DFT results

Crystal & Space group & Functional & Formation energy from the elements [eV/atom] \\
\hline
Au3Ag2In2 & #12 & DFT (PBEsol) & -0.1 \\